Within r2SCAN meta-GGA, GaZnAgTe3 (010) [#8] is found to have an ionization potential of 5.3 eV. Within r2SCAN+U, Sn2MnO6 [#60] is found to have a bulk modulus of 208 GPa. Within r2SCAN meta-GGA, AlTlSiO4 [#14] is found to have a net magnetic moment of 0.0 μB per atom. Within r2SCAN meta-GGA, Fe3Ta2Ge [#166] is found to have a largest atomic moment of 2.33 μB, a magnetisation of 0.00 T, a size of the spin polarisation at Fermi level of 0.00 % and a lead of parallel spins over the best other order of -13 meV per magnetic atom. Within DD-RSH-CAM with spin-orbit coupling, Mg4Se3S [#160] is found to have a theoretical band gap of 4.5 eV. Within r2SCAN meta-GGA, ZnSr3O4 [#167] is found to have a formation energy of -2.6 eV per atom. Within anisotropic Eliashberg theory in r2SCAN, Pt3In7 [Im-3m] is found to have a superconducting temperature by anisotropic Eliashberg theory in r2SCAN of 0.0 K. Within r2SCAN meta-GGA, the (20-1) surface of Y6CN2 [C2/m] is found to have a work function of 3.7 eV.